DFT results

According to DFT (PBEsol), tetragonal KGaGeO<sub>4</sub> [I-4] (-3% [110] uniaxial strain) has a hole conductivity effective mass (directional harmonic mean) of 4.041 m_0, a strain energy per atom of 2.864 meV/atom and an axial stress under uniaxial loading (tensile positive) of -1.764 GPa.
At the mBJ level, cubic Ba<sub>2</sub>UCdO<sub>6</sub> [Fm-3m] (remark: doubtful) shows a hole conductivity effective mass (directional harmonic mean) of 1.200 m_0.
According to LMBJ, cubic AgBC<sub>4</sub>As<sub>4</sub> [P-43m] has a hole conductivity effective mass (directional harmonic mean) of 2.696 m_0.
According to r²SCAN-L, thortveitite-type In<sub>2</sub>Ge<sub>2</sub>O<sub>7</sub> [C2/m] has a hole conductivity effective mass (directional harmonic mean) of 1.317 m_0.
According to r²SCAN+D3(BJ), C20H28S4 [P-1] (remark: doubtful: the cell isn't fully relaxed) has a hole conductivity effective mass (directional harmonic mean) of 1.669 m_0.
At the DFT-LDA level, bismuthinite (Bi<sub>2</sub>S<sub>3</sub>) [Pnma] shows a hole conductivity effective mass (directional harmonic mean) of 1.717 m_0.
According to MS1, trigonal ordered Mg<sub>0.5</sub>Cd<sub>0.5</sub>S [P3m1] ((10-10) biaxial strain, ε = +2%) has a hole conductivity effective mass (directional harmonic mean) of 0.596 m_0, a strain energy per atom of 4.887 meV/atom and an avg. in-plane stress (+ = tension) of 1.749 GPa.
According to AM05, ilmenite-type MgGeO<sub>3</sub> (-1% [1-100] uniaxial strain) (remark: doubtful) has a hole conductivity effective mass (directional harmonic mean) of 1.727 m_0.
According to vdW-DF2, tetragonal ordered Mg<sub>0.5</sub>Cd<sub>0.25</sub>Zn<sub>0.25</sub>Se [I-42m] has a hole conductivity effective mass (directional harmonic mean) of 0.320 m_0.
According to TASK, CrSCl [Pmmn] (+1% biaxial strain in the (001) plane) has a hole conductivity effective mass (directional harmonic mean) of 0.570 m_0 and a maximum local spin moment of 3.042 μ_B.
According to DFT (PBEsol), monoclinic Ba<sub>2</sub>Bi<sub>2</sub>O<sub>7</sub> [C2/m] ((010) biaxial strain, ε = -1.2%) (remark: doubtful) has a hole conductivity effective mass (directional harmonic mean) of 2.022 m_0.
According to rVV10, triclinic C<sub>12</sub>H<sub>12</sub>N<sub>2</sub>Te<sub>2</sub> [P-1] (-1.2% [001] uniaxial strain) (remark: doubtful: the cell may not be fully relaxed) has a hole conductivity effective mass (directional harmonic mean) of 1.063 m_0, a strain energy per atom of 0.081 meV/atom and an axial stress under uniaxial loading (tensile positive) of -0.098 GPa.
At the DFT (PBEsol) level, monoclinic ordered PbMg<sub>3</sub>Se<sub>3.5</sub>S<sub>0.5</sub> [Cm] (remark: doubtful: it relaxed to a cell whose proportions differ from the given one's by over 8%) shows a hole conductivity effective mass (directional harmonic mean) of 0.469 m_0.
At the vdW-DF3-opt1 level, tetragonal AgLi<sub>2</sub>PSe<sub>4</sub> [I-42m] shows a hole conductivity effective mass (directional harmonic mean) of 0.947 m_0.
At the DFT (r2SCAN) level, hexagonal ordered Cs<sub>2</sub>KSb<sub>0.5</sub>P<sub>0.5</sub> [P-6m2] (-1% [0001] uniaxial strain) (remark: doubtful) shows a hole conductivity effective mass (directional harmonic mean) of 1.506 m_0.
According to TASK, orthorhombic S [Cmcm] (under 6 GPa) (remark: doubtful) has a hole conductivity effective mass (directional harmonic mean) of 0.455 m_0.
At the rev-vdW-DF2 level, orthorhombic BaP<sub>2</sub>O<sub>4</sub>H<sub>4</sub> [Ccce] (-0.5% [001] uniaxial strain) shows a hole conductivity effective mass (directional harmonic mean) of 1.512 m_0, a strain energy per atom of 0.082 meV/atom and an axial stress under uniaxial loading (tensile positive) of -0.224 GPa.
According to rVV10, monoclinic C<sub>5</sub>FeO<sub>5</sub> [C2/c] (remark: doubtful) has a hole conductivity effective mass (directional harmonic mean) of 5.862 m_0.
At the DFT (r2SCAN) level, monoclinic CsCrSb<sub>2</sub>S<sub>7</sub> [C2] (remark: doubtful) shows a hole conductivity effective mass (directional harmonic mean) of 3.478 m_0.
At the DFT (r2SCAN) level, monoclinic Sr<sub>2</sub>ZnN<sub>2</sub>O<sub>8</sub> [C2/m] shows a hole conductivity effective mass (directional harmonic mean) of 1.515 m_0.
According to DFT (PBEsol), trigonal Ca<sub>3</sub>Mg<sub>6</sub>BiSb<sub>2</sub>As<sub>3</sub> [P31m] has a hole conductivity effective mass (directional harmonic mean) of 0.238 m_0.
According to DFT (r2SCAN), monoclinic Na<sub>2</sub>CdGeSe<sub>3</sub>Te [Cm] (remark: doubtful) has a hole conductivity effective mass (directional harmonic mean) of 0.874 m_0.
At the DFT (r2SCAN) level, rhombohedral COTe [R3m] shows a hole conductivity effective mass (directional harmonic mean) of 1.863 m_0.
At the rVV10 level, triclinic C<sub>22</sub>H<sub>12</sub>Se<sub>2</sub> [P1] shows a hole conductivity effective mass (directional harmonic mean) of 1.569 m_0.
At the DFT (r2SCAN) level, tetragonal KLaSn<sub>2</sub>O<sub>6</sub> [I-42m] (+2% biaxial (001) strain at constant perpendicular cell length) (remark: doubtful) shows a hole conductivity effective mass (directional harmonic mean) of 1.466 m_0.
At the AK13 level, triclinic NO<sub>2</sub> [P-1] (remark: doubtful) shows a hole conductivity effective mass (directional harmonic mean) of 3.015 m_0.
At the TM level, rhombohedral TiSHCl [R3m] ((0001) biaxial strain, ε = +1.6%) shows a hole conductivity effective mass (directional harmonic mean) of 1.113 m_0.
According to r²SCAN+D4, monoclinic C<sub>2</sub>As<sub>2</sub>F<sub>12</sub>N<sub>2</sub>Te<sub>4</sub> [P2<sub>1</sub>/c] (under 1 GPa) (remark: doubtful) has a hole conductivity effective mass (directional harmonic mean) of 3.352 m_0.
According to hybrid DFT (HSE06), monoclinic K<sub>2</sub>Ti<sub>4</sub>O<sub>9</sub> [C2/m] (remark: doubtful) has a hole conductivity effective mass (directional harmonic mean) of 4.783 m_0.
At the DFT (PBEsol) level, rhombohedral La<sub>2</sub>PbTiO<sub>6</sub> [R3] (remark: doubtful) shows a hole conductivity effective mass (directional harmonic mean) of 1.774 m_0.
At the DFT (r2SCAN) level, Li8SnGeO8 [Amm2] (+4.5% shear strain between [010] and [001]) shows a hole conductivity effective mass (directional harmonic mean) of 1.596 m_0, a median of the energy distribution of optical transitions of 10.26 eV, a strain energy per atom of 2.830 meV/atom and a shear stress component of 1.968 GPa.
At the AM05 level, tetragonal GeO<sub>2</sub> [I4/m] shows a hole conductivity effective mass (directional harmonic mean) of 4.342 m_0.